Calculated properties

- ZrC (space group Fm-3m, No. 225), diffusion of interstitial F, kick-out ground state F_C, highest-energy saddle point of three-dimensional diffusion, 1 C nearest neighbours: r2SCAN q_Bader(F) -0.77 e, V_Bader(F) 7.8 Å^3
- the gas-phase dissociation PMe2(SiMe3) → PMe2 + SiMe3: CCSD(T)//ωB97X-D3(BJ) (remark: not checked against measurements) bond dissociation energy (BDE) at 0 K 3.09 eV
- antiferrodistortive SrTiO₃, Cr_{Ti}, charge -1, spin 3/2, about C1 symmetry, nucleus: O with 2 Ti at 1.89 to 2.03 Å and 3 Sr at 2.71 to 2.78 Å, 4.31 Å from the atom with the most spin, mean of 2 alike: r2SCAN on HSE06 geometries (remark: some of the distortion may be the host's own; its structure isn't quite that of the measured centre; in a test radical the isotropic part was over 25% off the all-electron value) a_iso(¹⁷O) -0.11 MHz, electron–nuclear dipolar coupling constant T for ¹⁷O (A∥ = A_iso + 2T) -0.25 MHz
- V (space group Im-3m, No. 229), Clᵢ, most favorable position, Cl 6-fold coordinated by V, with respect to Cl in gaseous Cl₂: RPBE on rescaled r2SCAN geometries (remark: not checked against measurements; run without spin, though r2SCAN would give the crystal moments) energy of solution ΔE_sol (ZPE not included) 1.44 eV, solution energy E_sol with r²SCAN ZPE 1.50 eV
- Ti diffusion along the (21-31) twin boundary in hcp Ru: RPBE (remark: the same calculation in r2SCAN missed its lab check) segregation energy relative to the most stable site in bulk Ru (negative = favourable) -0.48 eV
- SiH₃Cl* → SiH₂Cl* + H* step on Si-terminated TaSi₂(10-12) at a CH₃O precoverage of 7.9 nm⁻², lateral cell area: 1.53 nm²: rev-vdW-DF2 (remark: this method missed its lab check on clean surfaces' barriers; the layer has a lower arrangement that the search missed; the saddle has no imaginary mode on a rigid slab; the surface itself rearranges; the search may have missed a lower arrangement of the layer; may include a further rebuilding of the surface; the saddle is mainly another motion than the bond's breaking) coverage-induced shift of the transition-state energy from its clean-surface value, both relative to the gas phase 0.85 eV
- wurtzite AlN (space group P6₃mc, No. 186), C_{N}–B_{Al} pair, charge +2, spin 1/2, about Cs symmetry, nucleus: Al with 4 N at 1.86 to 2.02 Å, 3.13 Å from the atom with the most spin, mean of 2 alike: PBEsol on HSE06 geometries e²qQ/h of ²⁷Al 7.50 MHz, local spin population from Voronoi analysis 0.018 electrons
- a-In-Ga-O (cation ratio In:Ga = 2:1), In atom (bonded to 6 O; 2.58 Å from the defect) at interstitial H (charge -1; as a hydroxyl; nearest metals Ga at 2.4 Å, In at 2.5 Å, In at 2.6 Å, In at 2.6 Å and In at 2.9 Å): r2SCAN (remark: not checked against measurements; a learned potential made the glass; it may ionize in a larger cell; metals trap two of the electrons, and in HSE06 such forms are almost never as stable as charge +1; without the cell's charged background, about 0.2 eV higher per unit of positive charge; with the core hole its sign may differ) initial-state contribution to the In 1s binding energy shift from the average over In atoms in the defect-free film 0.28 eV, initial-state chemical shift of the In 1s XPS binding energy from the same atom's defect-free value 0.15 eV
- bare Co(0001) surface, N atom (bonded to 2 N, and to Co of the surface) of intact adsorbed benzotriazole, coverage = 1.19/nm2: PBEsol ΔSCF on r2SCAN+rVV10 geometries (remark: its lab check passed, but had no case like this) N 1s core-level binding energy relative to EF (calibrated against one experimental peak) 399.63 eV
- polar orthorhombic (Pca21) ZrO₂ with Ga on 6.25% of the cation sites and compensating vacancies on 1.56% of the O sites, (111) thin film, in-plane biaxial strain 0%, one Zr₃₀Ga₂O₆₃ quasirandom supercell, homogeneous ferroelectric switching along the Pbcm path in which O²⁻ penetrates the cation planes: PBEsol (remark: the same calculation in r2SCAN+rVV10 missed its lab check; real films switch at far lower fields) intrinsic coercive field for forward switching, from the steepest slope of the energy path 14.8 MV/cm, Ec (intrinsic, max. path slope, backward) 13.8 MV/cm
- the reaction Pt(CH3)3(Cp)* → Pt(CH2)(CH3)2(Cp)* + H* on Pt(111): harmonic transition-state theory on RPBE//rev-vdW-DF2 (remark: the reactant is unbound in this method, so this means little) 200 °C forward rate constant, log10(k/s⁻¹) 5.3, 300 °C forward rate constant, log10(k/s⁻¹) 6.6, 400 °C forward rate constant, log10(k/s⁻¹) 7.5
- monoclinic ZrO₂, In_{Zr}, charge 0, spin 1/2, about C1 symmetry, nucleus: Zr with 7 O at 2.06 to 2.28 Å, 2.13 Å from the atom with the most spin: DD-PBE0 on HSE06 geometries (remark: a lower, rearranged state exists; the isotropic part is numerically unsure by about 3 MHz; the isotropic part lacks core polarization) isotropic ⁹¹Zr HFCC 8.73 MHz
- gaseous NbH, name: niobium monohydride: G0W0@ωB97X-D3(BJ)//ωB97X-D3(BJ) (remark: not checked against measurements) vertical ionization energy from occupied level 1 (counted from the HOMO, degenerate levels as one) 7.1 eV, vertical ionization energy from occupied level 2 (counted from the HOMO, degenerate levels as one) 7.5 eV, vertical ionization energy from occupied level 3 (counted from the HOMO, degenerate levels as one) 8.1 eV, vertical ionization energy from occupied level 4 (counted from the HOMO, degenerate levels as one) 9.5 eV, vertical ionization energy from occupied level 5 (counted from the HOMO, degenerate levels as one) 10.0 eV, vertical ionization energy from occupied level 6 (counted from the HOMO, degenerate levels as one) 38.4 eV
- initially bare Al(110), then modified (added Cl: 8.9 per nm²), recoil ejection of AlCl2 from the surface, kick along the outward normal to the group AlCl2 as a whole, which has 2 Al-Cl bonds to the surface and whose Al lies 1.66 Å below the highest atom, 0.90 nm² cell at 0 K, one trajectory after a recoil of 3.123 eV, the departing fragment being the kicked atoms with any ligands that hung on them, less any that have broken away: r2SCAN molecular dynamics (remark: may be off, as the trajectory didn't conserve energy well) magnetic moment within the departing fragment's atomic spheres at 22.67 fs 0.00 Bohr magnetons, magnetic moment within the departing fragment's atomic spheres at 45.73 fs 0.00 Bohr magnetons, magnetic moment within the departing fragment's atomic spheres at 80.79 fs 0.00 Bohr magnetons, magnetic moment within the departing fragment's atomic spheres at 131.44 fs 0.00 Bohr magnetons, magnetic moment within the departing fragment's atomic spheres at 174.29 fs 0.00 Bohr magnetons, magnetic moment within the departing fragment's atomic spheres at 213.25 fs 0.00 Bohr magnetons
- Co substitution for Si at the (011) TB in MnP-type NiSi, most stable site, solute coverage of 1 atom per 0.66 nm²: r2SCAN d_min(Co-Ni) at the Co solute 2.40 Å, d_min(Co-Si) at the Co solute 2.47 Å, q_Bader of the Co solute 0.24 e, atomic magnetic moment of the Co solute, Hirshfeld partitioning 1.88 Bohr magnetons, Voronoi volume VV of solute Co 13.1 Å^3
- adsorbed CH₃OH on Mo(321) with preadsorbed Cl at 7.2 atoms/nm², lateral cell area: 1.11 nm²: rev-vdW-DF2 (remark: this method missed its lab check on clean surfaces) energy of adsorption (negative = exothermic) -0.97 eV, ΔΔE_ads vs. clean surface (positive = weaker binding) 0.07 eV
- In-Ga-Zn oxide (amorphous, 1:1:4 metal atomic ratio), Ga atom (bonded to 4 O; 3.23 Å from the defect) at an O vacancy with one H 3.8 Å away (charge -1; as H on metal; the missing O was bonded to 1 In, 1 Ga and 2 Zn; the metals nearest to the vacant site are Zn at 1.6 Å, In at 1.6 Å, Zn at 2.1 Å, Zn at 2.4 Å and Ga at 2.9 Å): HSE06 on r2SCAN geometries (remark: such values missed their lab check; a learned potential made the glass; it may ionize in a larger cell; metals trap two of the electrons, and in HSE06 such forms are almost never as stable as charge +1) quadrupole interaction constant C_Q of the ⁷¹Ga nucleus -8.2 MHz
- Mo at the coincidence interface of Ir(111) with Al-terminated α-Al2O3(0001), one solute atom per 0.77 nm², matched at 3:1 surface cells, rotated by 30°, Al2O3 strained by -1.1% and -1.1%: PBEsol (remark: not checked against measurements; an idealized interface, with no sites tried inside the Al2O3; the cell's two interfaces act on each other across the thin layer) energy change on moving the solute from a substitutional site in bulk Ir to the most stable segregation site -0.35 eV
- SiH₂I adsorbed on the Si-terminated (110) face of Mo₃Si after preadsorption of 3.7 N(CH₃)₂ species per nm², lateral cell area: 1.35 nm²: rev-vdW-DF2 (remark: the search may have missed a lower arrangement of the layer) nearest-neighbour Si_ads–Mo_surf distance 2.50 Å, shortest bond between an Si atom of the adsorbate and an Si atom of the surface 2.61 Å, nearest-neighbour H_ads–Mo_surf distance 1.87 Å, d_max(Si-H) within the adsorbate 1.65 Å, Si–I bond length in the adsorbate 2.62 Å
- amorphous InGaZnO₄ quenched at 3 K/ps, O atom (neighbours Ga at 1.82 Å (which has 4 O), Zn at 1.94 Å (4 O), In at 2.07 Å (5 O)), no defects, quench #6: HSE06 ΔSCF on r2SCAN geometries (remark: not checked against measurements; a learned potential made the glass) O 1s BE shift vs. mean O BE of the defect-free film -0.08 eV
- product complex of the gas-phase reaction Ru(cyclo[CHCHCHCHN])(EtCp) + Si(NH2)4 → Ru(cyclo[CHCHCHCHN])(NHSi(NH2)3) + EtCpH, singlet; second reactant: a molecular model of an amino group; surface modeled: silicon nitride; EtCpH: 1-ethylcyclopentadiene: PBE0-D3(BJ)//ωB97X-D3(BJ) (remark: not checked against measurements) enthalpy at 298 K with respect to the infinitely separated reactants 144.4 kJ/mol
- a-Ga-Zn-O (cation ratio Ga:Zn = 1:2), Zn atom (neighbours O at 1.79, 1.84 and 1.98 Å; nearest metal Zn at 2.79 Å; 2.36 Å from the defect) at an O vacancy (charge +2; the missing O was bonded to 4 Zn; nearest metals Zn at 2.4 Å, Zn at 2.5 Å, Zn at 2.7 Å, Zn at 2.8 Å and Zn at 3.2 Å): LAK ΔSCF on r2SCAN geometries (remark: not checked against measurements; a learned potential made the glass; without the cell's charged background, about 0.2 eV higher per unit of positive charge) Zn 2p BE shift vs. mean Zn BE of the defect-free film 0.88 eV
- 4H-SiC, Si_{C}–Mg_{Si} pair, minimum-energy configuration at every charge state: HSE06 (remark: not checked against measurements) thermodynamic transition level ε(0/-1) relative to the valence band maximum at a hydrostatic volumetric strain of -1.5% 1.539 eV, thermodynamic transition level ε(0/-1) relative to the valence band maximum at a hydrostatic volumetric strain of +1.5% 1.439 eV, thermodynamic transition level ε(0/-1) relative to the valence band maximum under +2% biaxial strain in the (001) plane 1.429 eV, defect level E(0/-1) − Ev in the most stable orientation, uniaxially stressed along [100] to -1% strain 1.411 eV, defect level E(0/-1) − Ev in the most stable orientation, uniaxially stressed along [100] to +1% strain 1.459 eV
- (2×1)-reconstructed Si(100) surface with each dimer atom capped by one H, C atom (in C9H17N2Zr; bonded to H, 2 C and Zr; one of 5 alike) of the adsorbed product of the step Si-H* + ZrCp(NMe2)3 → Si-Zr(C5H5)(NMe2)2* + HNMe2, coverage = 0.85/nm2: HSE06 ΔSCF on r2SCAN+rVV10 geometries (remark: its lab check passed, but had no case like this; the product may have lower forms) binding energy Eb of the carbon 1s level with respect to the vacuum level of the surface without adsorbates (calibrated to one measured line) 289.80 eV